- a-In-Zn-O (cation ratio In:Zn = 1:5), O atom (bonded to 2 In and 2 Zn; 2.96 Å from the defect) at an O vacancy holding two H (charge 0; as two H on metals; the missing O was bonded to 4 Zn; nearest metals Zn at 1.7 Å, Zn at 2.0 Å, Zn at 2.1 Å, Zn at 2.6 Å and In at 3.1 Å): DFT (r2SCAN) (remark: such values missed their lab check; a learned potential made the glass) C_Q(¹⁷O) 2.27 MHz, EFG asymmetry parameter η 0.61